Calculated properties

In the lab, Te2SO7 (Pmn21) shows a density of 4.61 g/cm³ (calculated from X-ray cell). Calculations on orthorhombic Te2SO7 [Pmn21] with r²SCAN+rVV10 yield an E_hull of 0.0 meV/atom, a crystal binding energy relative to isolated atoms of 4.07 eV per atom, a density ρ of 4.65 g/cm^3 and a ΔH_f (incl. SOC) of -1.253 eV per atom.